When a short-circuited metal-insulator-metal stack of hexagonal wurtzite GaN(0001) with NiO2-terminated LaNiO3(001) on both sides (8 cation monolayers thick, cubic perovskite LaNiO3 strained to fit the film, single domain) is calculated with PBEsol on r²SCAN+rVV10 geometries (remark: the same calculation in r2SCAN+rVV10 missed its lab check; an electrode reconstructed; an interface reacted; sensitive to spin; includes any change in the interface's bonding), the electron barrier with polarization pointing away from the electrode minus that with it pointing toward the electrode is 0.05 eV. We ran ωB97X-D3(BJ) on gaseous Re((CH3)3CNH)Cl4 and found that its μ_tot is 5.08 D. When a Br atom (bonded to Ge of the surface; one of 2 alike) of reacted Br2 (split into 2 × Br (on Ge)) on p(2×2) asymmetric-dimer reconstruction of clean Ge(100) (θ = 0.78 nm⁻²) is calculated with HSE06 ΔSCF on r²SCAN+rVV10 geometries (remark: not checked against measurements; other products may be lower), the Br 3d5/2 binding energy minus that of Br bonded to Br in gaseous Br2 is -4.11 eV. We ran r²SCAN-D4/SMD//B3LYP-D4 on the aqueous scission of the silicon–oxygen bond in Si(OH)3-OSiH3 (a molecular model for SiO2) by H3PO4 in the presence of H3O⁺ (associative mechanism, 3 additional explicit waters, preformed etchant complex at 1 mol/L) (remark: this method missed its lab check; the change with temperature is unreliable; a lower path may exist) and found that its lg(k/s⁻¹) per bond from Eyring theory at 80 °C and c(preassociated etchant) = 1 mol/L is 0.3 and its lg(k/s⁻¹) per bond from Eyring theory at 160 °C and c(preassociated etchant) = 1 mol/L is 0.5. We ran r2SCAN on a boron–sulfur defect pair (BC–SC) in 4H-SiC (4H polytype, charge -1, on the C site with 4 Si at 1.88 to 1.90 Å and the C site with 4 Si at 1.89 Å, atom: B with 4 Si at 1.87 to 1.92 Å, part of the defect) and found that its QTAIM atomic charge of B in the ground state is -2.62 e. When a Ga atom (neighbours O at 1.83, 1.83, 1.83 and 1.93 Å; nearest metal Ga at 2.90 Å; 2.41 Å from the defect) at interstitial H (charge +1; as a hydroxyl; nearest metals Ga at 2.4 Å, Zn at 2.5 Å, Ga at 2.7 Å, Zn at 2.8 Å and In at 2.9 Å) in amorphous In-Ga-Zn oxide (In:Ga:Zn = 1:1:2) is calculated with r²SCAN ΔSCF (remark: not checked against measurements; a learned potential made the glass; without the cell's charged background, about 0.2 eV higher per unit of positive charge), the gallium 2p core-level binding energy minus its mean value in the film without defects is 0.54 eV. When CH2C(OH)CHCO adsorbed on the Rh(100) surface is calculated with r²SCAN+rVV10//rev-vdW-DF2 (remark: the same calculation in rev-vdW-DF2 missed its lab check on binding energies), the adsorption free energy in the harmonic approximation at 200 °C and 10 Pa is -2.52 eV, the adsorption free energy in the harmonic approximation at 300 °C and 10 Pa is -2.20 eV and the adsorption free energy in the harmonic approximation at 400 °C and 10 Pa is -1.88 eV. When an intermediate of the gas-phase reaction Ru(cyclo[CHCHCHCHN])(EtCp) + Si(CH3)(OSiH3)3 → Ru(cyclo[CHCHCHCHN])(CH3) + Si(OSiH3)3(cyclo[C(CH2CH3)CHCHCHCH]) (singlet, whose only reacting bonds are the old Ru-C and the new Ru-C; second reactant: a molecular model of a methyl; surface modeled: a low-k organosilicate) is calculated with ωB97X-D3(BJ), the interatomic distance R(Ru-C) for the bond cleaved during the reaction is 2.20 Å, the Mayer bond order of the Ru–C bond broken in the reaction is 2.33, the interatomic distance R(Si-C) for the bond cleaved during the reaction is 2.60 Å, the Mayer bond order of the Si–C bond broken in the reaction is 0.16, the Ru-C internuclear distance for the bond formed in going from reactants to products is 2.15 Å and the MBO(Ru–C) for the bond formed during the reaction is 0.90. We ran transition-state theory with Eckart tunneling on PW6B95-D3(BJ)//ωB97X-D3(BJ) on the gas-phase protolysis SiBr3OCH3 + CH3OH → SiBr2(OCH3)2 + HBr (remark: the same calculation in ωB97M-V missed its lab check on rates) and found that its log₁₀[k∞(100 °C)/(cm³ molec⁻¹ s⁻¹)] is -22.7, its log₁₀[k∞(200 °C)/(cm³ molec⁻¹ s⁻¹)] is -21.1, its log₁₀[k∞(300 °C)/(cm³ molec⁻¹ s⁻¹)] is -20.1 and its log₁₀[k∞(400 °C)/(cm³ molec⁻¹ s⁻¹)] is -19.3. We ran HSE06 on r²SCAN geometries on an O atom (bonded to 1 In and 3 Zn; 3.51 Å from the defect) at interstitial H (charge +1; as a hydroxyl; nearest metals Zn at 2.4 Å, Zn at 2.4 Å, Zn at 2.6 Å, Zn at 2.6 Å and In at 2.6 Å) in amorphous In-Zn-O with In:Zn = 1:3 (remark: such values missed their lab check; a learned potential made the glass) and found that its ¹⁷O quadrupolar coupling constant C_Q is 2.31 MHz. When the band of the Si-O stretch of OH bonded to Si (mixed with the Si-O stretch of O bonded to Hf and Si; 2 modes per cell) at the reacting site after the step O-H* + O-Hf(C5H5)(NMe2)2* → (O)2Hf(C5H5)(NMe2)* + HNMe2 (earlier: HfCp(NMe2)3 binds at O-H and loses NMe2 as HNMe2) on a-SiO2 (4.1 OH/nm²) (simulation cell of 1.5 nm²) is calculated with PBEsol (remark: one small patch, and a learned potential made the glass; the product may have lower forms), the mean internuclear distance r of the bonds taking part in the stretch is 1.614 Å. When the decomposition of surface-bound NH3 to surface-bound NH2 and H on Ir(111) with 2.9 coadsorbed PF3 per nm² (A = 1.03 nm²) is calculated with RPBE//rev-vdW-DF2 (remark: not checked against measurements), the surface reaction energy ΔE, each adsorbate in its own cell is 0.58 eV. When a Ge•(Si₂Ge) dangling bond near the relaxed Si0.75Ge0.25(001)/SiO2 boundary (1.4 Å into the Si0.75Ge0.25 from interface 1, total charge 0, reaction: Ge• + H2O → Ge-OH + H) is calculated with RPBE + transition-state theory with a kT/h prefactor (remark: one path at one site in one model; the released atom ends up bonded, not free; more than one step, with one saddle converged; the products have a lower arrangement; not checked against measurements), the base-10 logarithm of the reverse rate constant (s⁻¹) including zero-point energy at 125 °C is 6.4 and the base-10 logarithm of the reverse rate constant (s⁻¹) including zero-point energy at 400 °C is 9.3. When an oxygen–zirconium defect pair (ON–ZrAl) in AlN (charge -1, spin 1/2, about Cs symmetry, nucleus: Al with 4 N at 1.85 to 1.89 Å, 3.32 Å from the atom with the most spin, mean of 2 alike) is calculated with r²SCAN on HSE06 geometries (remark: the isotropic part lacks core polarization), the ²⁷Al Fermi contact coupling A_iso is 24.7 MHz and the axial part b of the aluminum-27 hyperfine interaction (A∥ = A_iso + 2b) is 1.43 MHz. We ran PBEsol on rescaled r²SCAN geometries on carbon trapped by the titanium vacancy in TiB2 (P6/mmm) (C coordinated to 3 B, host B in off-lattice positions) (remark: not checked against measurements) and found that its ZPE-uncorrected E_bind(C_i–vacancy) with attraction taken as positive is 3.94 eV and its C–vacancy binding energy (relative to interstitial C, positive for attraction, with r2SCAN ZPE correction) is 3.94 eV. When the reaction Ni(CH2CHCH)* → Ni* + CH2CHCH* on Ni-terminated δ-Ni2Si(100) (axes b < a < c) precovered with 8.6 SiCl per nm² (A = 1.05 nm²) is calculated with optB88-vdW//rev-vdW-DF2 (remark: the same calculation in rev-vdW-DF2 missed its lab check on clean surfaces' barriers; the layer has a lower arrangement that the search missed; the barrier may be far too high, as the path may not begin at the reactant's lowest pose; the saddle has no imaginary mode on a rigid slab; the layer rearranges into a higher form than its reference, and a lower one may exist), the change in apparent activation energy relative to the clean surface, both measured from the gas phase is 3.40 eV.